Simulation summary

[r²SCAN] Pb3Bi(PO4)3 (space group No. 9), (010) surface: surface formation energy = 0.59 J m-2